- K2SiSe4 [C2/m, monoclinic]: r2SCAN+rVV10 theoretical density 3.35 g/cm3, energy above the convex hull of competing phases 16 meV atom⁻¹, cohesive energy 3.47 eV per atom
- ordered GaSb0.75As0.25 [I-42m, tetragonal], (102) slab: the study of adsorption in HSE06+D4 (starting from r2SCAN+rVV10's structures) ΔE_ads of O (HSE06-D4) 0.73 eV, ΔE_ads of S (HSE06-D4) -0.39 eV, HSE06-D4 adsorption energy of O relative to that of S 1.114 eV
- hafnium silicide Hf3Si [P42/n, tetragonal], (101) slab: r2SCAN+rVV10 surface energy γ 2.33 J m-2
- NiPtGa [C2/m]: r²SCAN heat of formation -0.48 eV per atom
- vanadium indium nitride V2InN [P63/mmc, hexagonal]: r²SCAN maximum local magnetic moment 1.08 μ_B, magnetization 0.00 T, absolute value of the spin polarization at E_F 0.00 %, ferromagnetic stabilization energy relative to the lowest competing magnetic order -68 meV per magnetic atom
- Ti2CBi [P63/mmc, hexagonal]: r²SCAN cell volume per atom 15.9 Å³ per atom
- BaNi3Si2 [C2/m]: r²SCAN theoretical density 5.88 g/cm3, energy above the convex hull of competing phases 96 meV atom⁻¹, cohesive energy 4.66 eV per atom, DOS at E_F 0.62 per eV per atom
- MgCd2Se2S [Cmc21, orthorhombic], start: r²SCAN: GW (G0W0@r2SCAN) calculated E_g 2.90 eV
- CsSCN [Pnma]: r²SCAN calculated min. direct gap 4.76 eV
- Tl2Mo2TeO9 [C2/c, monoclinic]: HSE06 calculated min. direct gap 3.33 eV
- Mg16HfSn7Ge8P32 [I-4, tetragonal], (110) slab: r²SCAN surface energy γ 0.81 J m-2
- calcium cadmium antimonide CaCd2Sb2 [P-3m1, trigonal]: r2SCAN+rVV10 heat of formation -0.58 eV per atom
- intermetallic ThCo2Al5 [Immm, orthorhombic]: r²SCAN compression modulus 119 GPa
- intermetallic NdPdCd [P-62m, hexagonal]: r²SCAN (remark: 4f moments left out) magnetic moment 0.00 Bohr magnetons per atom
- D022-TiGa3, (112) slab: r²SCAN electron work function 4.14 eV
- magnesium beryllium oxide MgBeO2 [I-42d, tetragonal]: r²SCAN theoretical density 3.00 g/cm3, energy above the convex hull of competing phases 150 meV atom⁻¹, cohesive energy 5.62 eV per atom
- manganese germanide Mn13Ge2 [C2/m, monoclinic]: r²SCAN maximum local magnetic moment 3.70 μ_B, magnetization 0.00 T, absolute value of the spin polarization at E_F 0.00 %
- Ba2CaSeO6 [Fm-3m, cubic]: r²SCAN theoretical density 5.89 g/cm3, energy above the convex hull of competing phases -58 meV atom⁻¹, cohesive energy 4.95 eV per atom
- yttrium tantalum nitride YTa3N6 [P21/m, monoclinic]: r²SCAN heat of formation -1.38 eV per atom
- intermetallic HoTlIn [Cmmm, orthorhombic], (110) slab: r²SCAN electron work function 3.99 eV
- Ba2Sb2O7 [P-1, triclinic]: r²SCAN theoretical density 5.52 g/cm3, energy above the convex hull of competing phases 139 meV atom⁻¹, cohesive energy 4.76 eV per atom
- LaCuSn2 [P4/nmm]: HSE06 calculated E_g 0.00 eV
- intermetallic CeIrIn2 [Cmcm, orthorhombic], neutral In vacancy (V_In), In-rich chemical potentials: r²SCAN defect formation energy 1.66 eV
- Cu2SnSeS2 [Cc, monoclinic]: HSE06 calculated min. direct gap 0.57 eV